Calculations on the NpIrSn (10-10) surface (P-62m) (19.0 Å thick layer) with PBEsol yield a density of states within about 0.2 eV of the Fermi level of 2.415 states/eV per atom, a spin polarisation near the Fermi level of 81.38 % and a largest spin moment on one atom of 3.439 μB.
Calculations on the rock salt indium(III) arsenide (110) surface (Fm-3m) (4.0 Å thick layer) with LDA yield a density of states within about 0.2 eV of the Fermi level of 0.367 states/eV per atom.